Calculated properties

| formula | symmetry | case | method | CQ(⁷⁵As) [MHz] | atomic spin population (Voronoi partitioning) [electrons] |
|---|---|---|---|---|---|
| zinc-blende GaAs | F-43m | interstitial W, charge +3, spin 3/2, about Td symmetry, nucleus: As with 4 Ga at 2.37 to 2.47 Å, 5.06 Å from the atom with the most spin, mean of 4 alike | DD-PBE0 on HSE06 geometries | 77.0 | 0.020 |